DFT results

r²SCAN gives Al1 Ba1 Ga1 O4 (Cc) a conduction-band effective mass of 0.43 m_0. r²SCAN gives Ac1 Ag2 B1 S3 Se1 (P1) a ΔE_f of -0.99 eV/atom.